DFT results

Formula & Space group & Functional & Result \\
\hline
O6Sc2SrTi & P-3m1 & PBEsol+DMFT & largest lasting moment of a d shell in the paramagnet 0.000 μB; largest instantaneous moment of a d shell 1.146 μB \\
AuInNi2 & P4/mmm & PBEsol+DMFT & largest lasting moment of a d shell in the paramagnet 0.096 μB; largest instantaneous moment of a d shell 0.976 μB; mass enhancement of the quasiparticles 1.479 \\
CoLu6Ni4Rh & I4/mmm & PBEsol+DMFT & largest lasting moment of a d shell in the paramagnet 0.454 μB; largest instantaneous moment of a d shell 1.479 μB; mass enhancement of the quasiparticles 1.314 \\
GaNi2Pt & P4/mmm & PBEsol+DMFT & largest lasting moment of a d shell in the paramagnet 0.212 μB; largest instantaneous moment of a d shell 1.026 μB; mass enhancement of the quasiparticles 1.772 \\